We ran HSE06 on r2SCAN geometries on a Ga atom (bonded to 4 O; 3.97 Å from the defect) at an O vacancy holding two H (charge +2; as one H on metal and a hydroxyl; the missing O was bonded to 2 In and 2 Zn; nearest metals In at 2.0 Å, In at 2.2 Å, Zn at 2.2 Å, Zn at 2.3 Å and Ga at 3.4 Å) in InGaZnO<sub>4</sub> in a low-density amorphous state at 5.24 g/cm³ (remark: such values missed their lab check; a learned potential made the glass) and found that its NQCC C_Q for Ga-71 is 21.3 MHz.